Computed values

| crystal | system | theory | remark | ¹¹⁵In C_Q [MHz] | asymmetry parameter of the nuclear quadrupole interaction |
|---|---|---|---|---|---|
| a-InGaZnO₄ at a low density of 5.53 g/cm³ | In atom (with a share of the trapped electrons; neighbours O at 2.18, 2.18, 2.22, 2.28 and 2.46 Å; nearest metal Zn at 2.89 Å; 3.85 Å from the defect) at interstitial H (charge -1; as a hydroxyl; nearest metals Ga at 2.3 Å, Zn at 2.4 Å, Zn at 2.7 Å, Ga at 2.8 Å and In at 2.9 Å) | HSE06 on r2SCAN geometries | such values missed their lab check, which had only other elements; a learned potential made the glass; metals trap two of the electrons, and in HSE06 such forms are almost never as stable as charge +1 | 216 | 0.18 |